Simulation summary

RhSn<sub>2</sub> in I4/mcm, biaxial ε<sub>∥</sub> = +1%, (001) plane by DFT-HSE06 => calculated VBM–CBM gap 0.00 eV; vs measured: unstrained RhSn2 (C16, I4/mcm): band gap 0 eV (a metal, no gap)
Hf<sub>2</sub>GaSb<sub>3</sub> in P-4m2 by DFT-r2SCAN (remark: without LO-TO splitting) => maximum zone-center phonon frequency (no LO-TO splitting) 194 cm⁻¹